DFT results

Compound & Symmetry & System & Method & Remark & Result \\
\hline
Ni$_{4}$Pd & Immm & - & HSE06 & doubtful: the cell isn't fully relaxed & density of states within about 0.4 eV of the Fermi energy 0.303 states/eV per atom; degree of spin polarisation around E$_{F}$ -24.18 %; maximum local spin moment 0.968 μ_B \\
Ag3Cu & P4/nmm & - & r2SCAN & - & density of states within about 0.4 eV of the Fermi energy 0.276 states/eV per atom \\
Zr$_{4}$AlN$_{3}$ & P6$_{3}$/mmc & - & optPBE-vdW & - & density of states within about 0.4 eV of the Fermi energy 0.276 states/eV per atom \\
Mg$_{6}$Pt$_{5}$Au & P2/m & Sn$_\text{Mg}$ center (next to 2 Au, 4 Mg and 6 Pt), 1 out of 12 & SOGGA11 & - & density of states within about 0.4 eV of the Fermi energy 0.273 states/eV per atom \\
HfWSi & Pnma & Cr$_\text{W}$ center, 1 out of 8 & HSE03 & - & density of states within about 0.4 eV of the Fermi energy 0.331 states/eV per atom \\
scheelite samarium vanadate & - & - & HSE06 & - & density of states within about 0.4 eV of the Fermi energy 0.393 states/eV per atom; degree of spin polarisation around E$_{F}$ 100 %; maximum local spin moment 4.951 μ_B \\
PuIr$_{2}$ & Fd$\bar{3}$m & Ir$_\text{Pu}^{0}$ center, 24 atoms per supercell & r2SCAN & - & density of states within about 0.4 eV of the Fermi energy 1.259 states/eV per atom; degree of spin polarisation around E$_{F}$ 54.23 %; net μ$_{spin}$ per cell 30.91 μ_B; maximum local spin moment 4.931 μ_B \\
La$_{2}$Ni$_{3}$IrSn$_{4}$ & C222 & - & PBEsol & - & density of states within about 0.4 eV of the Fermi energy 0.654 states/eV per atom \\